Calculated properties

Compound; Space group; System; Theory; Remark; Result
CoFe7; Fm-3m, #225; -; DFT-PBEsol; doubtful; calculated band gap 0.00 eV
SnTaNbS5O; Cm, #8; -; DFT-r2SCAN; -; "density 4.662 g/cm³; mean distance to the nearest neighbour 2.261 Å; lattice constant a 13.42 Å; lattice constant b 3.838 Å; lattice constant c 9.255 Å; β of the conventional cell 121.8 °"
NbAu5; Cmmm, #65; -2.4% [001] uniaxial strain, lateral dimensions fixed; DFT-r2SCAN; -; "density of states within about 0.2 eV of the Fermi level 0.760 states/eV per atom; energy relative to the unstrained cell 6.447 meV/atom; uniaxial stress, positive in tension -5.141 GPa"
Ti2Nb; Cmcm, #63; -; DFT-r2SCAN; -; density of states within about 0.2 eV of the Fermi level 1.216 states/eV per atom
ZnNiP; F-43m, #216; -; DFT-r2SCAN; -; volume 13.6 Å³/atom
Au3In; Pm-3m; -; mBEEF; -; "density of states within about 0.2 eV of the Fermi level 0.294 states/eV per atom; mean Fermi velocity 12.52 10⁵ m/s"
Hf4SnPbAs6; I-42m; -; DFT-PBEsol; -; "density of states within about 0.4 eV of the Fermi level 0.394 states/eV per atom; shear modulus (Hill average) 44.60 GPa; Young's modulus (Hill average) 118.0 GPa; elastic constant C11 249.6 GPa; elastic constant C12 20.49 GPa; elastic constant C13 64.86 GPa"
Ag2CuGaF6; C2/m, #12; -; DFT-r2SCAN; doubtful: two programs disagree under PBEsol; mean electron mass 0.89 m_e
NaCd2InSe2S2; Fmm2, #42; -; DFT-HSE06; -; energy of formation -0.84 eV/atom
HfPtPdCu; I-4m2; +0.8% biaxial strain in the (001) plane; DFT-PBEsol; without LO-TO splitting; top optical phonon 182 cm-1
FeSc3N; Pm-3m, #221; -; DFT-r2SCAN; -; "density of states within about 0.2 eV of the Fermi level 0.649 states/eV per atom; spin polarisation near the Fermi level -10.50 %; largest spin moment on one atom 2.788 μB"
Ni5In; P-62m, #189; -; DFT-HSE06; doubtful; energy of formation -0.04 eV/atom
BaTaO3; P4/mmm, #123; -; r²SCAN+D3(BJ)-ATM; -; density of states within about 0.4 eV of the Fermi level 0.235 states/eV per atom
InCuTe2; P-421m, #113; using the ScCuTe2 cell parameters; SevenNet-l3i5 (machine-learned potential); -; highest zone-centre vibration of the computed cell 176.6 cm⁻¹
LiAlCl4; I-4, #82; -; DFT-PBEsol; -; energy of formation -1.69 eV/atom
Ca2Sb; P4/nmm, #129; -; DFT-PBEsol; -; calculated band gap 0.00 eV